Computed values

- Ga3BAs4 (space group P1), Te substituting for B, 1 in 4: PBEsol theoretical E_LUMO − E_HOMO 0.000 eV
- SnFBr (space group P21/m), freestanding sheet, 3 monolayers: HSE06 theoretical energy gap 4.18 eV
- Y4SbAsSe2 (space group P2/m), Ge substituting for Sb, 1 in 4: r2SCAN lattice parameter a 7.188 Å, b lattice parameter 4.161 Å, cell parameter along the c axis 7.217 Å, average distance from the dopant site to its 6 nearest neighbors 2.844 Å, lattice volume change on a per-atom basis -0.880 %
- MgGaAlSe2TeS (space group P1): HLE17 (remark: doubtful) directional harmonic mean hole mass ⟨1/mh*⟩⁻¹ 1.647 m0
- Y2Co4Si3P (space group P4mm), aluminum at the cobalt position (AlCo) (next to 4 Si), sublattice concentration 1/16: PBEsol DOS within ~0.4 eV of EF 0.639 states/eV per atom, near-EF spin polarization 6.72 %, total magnetic moment per cell 2.23 μB, largest local spin magnetic moment μ_spin 0.325 μB
- W3Mo2Ge2Si8 (space group C2/m), (001) surface, 11.4 Å film: r2SCAN+D3(BJ)+SOC surface energy γ 2.79 J/m^2
- Au3Zn (space group P-6m2), (11-20) surface, 5.8 Å film: HSE06 work function 4.67 eV
- CsY2TlSe4 (space group P-6m2), (11-20) facet, slab thickness = 8.3 Å: r2SCAN ionization potential (IP) 4.63 eV
- MoSSe (space group R3m), sheet, 1 layer: optB88-vdW (remark: doubtful) electron affinity χ 4.72 eV
- SrMgP2O7 (space group C2): LDA theoretical energy gap 5.03 eV
- SrIr4Ga2Ge4 (space group I-42m): HSE06 theoretical smallest valence-to-conduction band gap at the same k-point 0.744 eV
- TaPd9Ga2 (space group P4/mmm), neutral gallium-on-tantalum antisite (GaTa), calculated in a cell of 48 atoms: v2-sregTM DOS within ~0.4 eV of EF 0.503 states/eV per atom